First-principles data

BaLa2O4 (Cc) was studied in r2SCAN+rVV10, where its volume equals 17.3 Å³/atom.
ScPdGe (P-62m) was studied in DFT-r2SCAN, where its formation energy equals -0.97 eV/atom.